{"formula": "dolomite-type CdMgC₂O₆", "sg": "R-3", "xc": "PBE0@PBE", "calculated smallest direct gap [eV]": 7.257}